DFT results

Tl2Zr6N5 (R-3m) was studied in r2SCAN meta-GGA, where its net moment equals 0.0 μB per atom.

hexagonal NaNd$_{3}$S$_{7}$Si(30-31) surface (No. 173) was studied in r2SCAN meta-GGA, where its surface energy equals 0.8 J/m².

Within r²SCAN+rVV10, orthorhombic Cl$_{3}$CsSn(100) surface (No. 62) is found to have a surface energy of 0.1 J/m².

Within r²SCAN+D4, trigonal Ga$_{2}$GeSe$_{4}$(0001) surface (No. 164) is found to have a surface energy of 0.1 J/m².

Within r2SCAN meta-GGA, rhombohedral IrRe$_{3}$Y$_{2}$(10-17) surface (No. 166) is found to have a surface energy of 2.3 J/m².

monoclinic AgCoTe$_{4}$ (No. 14) was studied in r²SCAN+rVV10, where its density equals 7.72 g/cm³, its energy above competing phases equals 17 meV/atom, its cohesive energy equals 3.13 eV/atom and its states at Fermi level equals 0.38 per eV per atom.

monoclinic CrS$_{3}$V (No. 11) was studied in r2SCAN meta-GGA, where its shear modulus equals 46 GPa and its Young's modulus equals 113 GPa.

orthorhombic Sc$_{2}$Si$_{3}$(010) surface (No. 63) was studied in r2SCAN meta-GGA, where its surface energy equals 0.8 J/m².

Within optB86b-vdW, orthorhombic I$_{2}$TeW$_{2}$ (No. 63) is found to have a volume of 30 Å³ per atom.

Within r²SCAN+D4, monoclinic AsTe$_{4}$Ti (No. 8) is found to have a bulk modulus of 32 GPa.

Within r²SCAN+rVV10, orthorhombic Ca$_{2}$Hg$_{5}$In (No. 59) is found to have a shear modulus of 11 GPa and a Young's modulus of 31 GPa.

Within r2SCAN meta-GGA, tetragonal Co$_{3}$In$_{6}$Te(101) surface (No. 139) is found to have a surface energy of 0.8 J/m².

Interstitial N in Eu2Si (Pnma) was studied in r2SCAN meta-GGA (remark: in a cell of 12 atoms), where its binding energy of one added N atom equals 2.23 eV and its volume that one added N atom takes up equals -5.0 Å³.

orthorhombic FeGe$_{2}$Zr (No. 55) was studied in r2SCAN meta-GGA, where its largest atomic moment equals 2.56 μB, its magnetisation equals 0.00 T, its size of the spin polarisation at Fermi level equals 0.00 % and its lead of parallel spins over the best other order equals -30 meV per magnetic atom.

tetragonal InTe (No. 140) was studied in r²SCAN+rVV10, where its shear modulus equals 16 GPa and its Young's modulus equals 39 GPa.

orthorhombic Ga$_{4}$KLa$_{3}$ (No. 59) was studied in r²SCAN+rVV10, where its bulk modulus equals 23 GPa.